DFT results

Task: estimate the DFT (r2SCAN) result for Ta3Mn (P4/mmm).
Answer: energy of formation 0.0 eV per atom

Task: estimate the PBEsol-1/2 result for AlGe8As (R3m).
Answer: excess of the least direct gap over the band gap in PBEsol-1/2 0.04 eV

Task: estimate the DFT (r2SCAN) result for the (321) surface of tetragonal Mo5Si3 (I4/mcm).
Answer: surface energy 2.6 J/m²

Task: estimate the DFT-PBEsol result for TiTaRu2 (Fm-3m).
Answer: bulk modulus 255 GPa